Computed values

CeTeF [P63/mmc] by TM (remark: doubtful: it includes the strain energy of another functional's geometry) → formation energy per atom -2.66 eV per atom
IrS2 [P42/mnm] by SCAN → formation energy per atom -0.27 eV per atom; vs lab value: IrS2 (Pnma): formation enthalpy = -33 kcal/mol (298 K)
SnZnS2 [P3m1] by HSE06+D3(BJ) → formation energy per atom -0.61 eV per atom
RhCu11 [C2/m] by r²SCAN+rVV10 → formation energy per atom 0.01 eV per atom
La2Pd3ZnSb4 [P-4m2] by SOGGA → formation energy per atom -0.81 eV per atom
KGdSeS [P2/m] by PBEsol → formation energy per atom -1.84 eV per atom
AgSb2Cl12 [P-1] by vdW-DF2 → formation energy per atom -0.73 eV per atom
Co2Ge3Si [Aem2] by PET-OMat-S (machine-learned potential) → formation energy per atom -0.20 eV per atom
AgPd2Zn [Fm-3m], started as Fm-3m by optB88-vdW → formation energy per atom -0.28 eV per atom
Ca3RuS6 [R-3c] by r2SCAN → formation energy per atom -1.30 eV per atom
ReCr8 [I4/mmm] by PET-OMat-S (machine-learned potential) → formation energy per atom 0.01 eV per atom
Sb3S4 [R-3m] by LDA → formation energy per atom -0.29 eV per atom
Zn2Sc2S2Se3 [P-3m1] by SCAN+rVV10 → formation energy per atom -1.14 eV per atom
Cs2AuBi [Cmcm] by HSE06 (remark: doubtful: it includes the strain energy of another functional's geometry) → formation energy per atom -0.49 eV per atom
Cd2GaBiO6 [R3] by HSE06 → formation energy per atom -1.18 eV per atom
Sr3Sc2ZrO9 [P-3m1] by vdW-DF2 (remark: doubtful: it includes the strain energy of another functional's geometry) → formation energy per atom -3.35 eV per atom
HfAlN [P4/nmm] by PET-OMat-S (machine-learned potential) → formation energy per atom -1.03 eV per atom
ZrFe6P4 [P-6m2] by PBEsol → formation energy per atom -0.88 eV per atom
Pb3ZnS4 [P-43m] by r2SCAN → formation energy per atom -0.50 eV per atom
Hf2Ti2BiSb [I4mm] by PET-MAD-S 1.6 (machine-learned potential) → formation energy per atom -0.36 eV per atom
ZrRuFePb [F-43m] by SevenNet-0 (machine-learned potential) → formation energy per atom -0.07 eV per atom
MoRuCo [Amm2] by LDA (remark: doubtful: it includes the strain energy of another functional's geometry) → formation energy per atom 0.02 eV per atom
Ru6PtPd [Fm-3m] by r2SCAN → formation energy per atom 0.15 eV per atom
As2S2Se [Immm] by LDA → formation energy per atom -0.12 eV per atom
SeOF2 [Pca21] by revTPSS (remark: doubtful: it includes the strain energy of another functional's geometry) → formation energy per atom -1.30 eV per atom
LiAlSe2 [I4/mcm] by PET-MAD-S 1.6 (machine-learned potential) → formation energy per atom -1.12 eV per atom
HgSbTe2 [Amm2] by LDA → formation energy per atom -0.05 eV per atom
C16H4F6P2Te2 [P-1] by rVV10 → formation energy per atom -0.28 eV per atom
Cu2InBi2 [P21/m] by PBEsol → formation energy per atom 0.10 eV per atom
LuZr4In [Cmmm] by PET-MAD-S 1.6 (machine-learned potential) → formation energy per atom -0.18 eV per atom
CdSrCrSnO6 [F-43m] by r2SCAN → formation energy per atom -1.99 eV per atom
TiNb2Si2 [P4/mbm] by HSE06 (remark: doubtful: it includes the strain energy of another functional's geometry) → formation energy per atom -0.89 eV per atom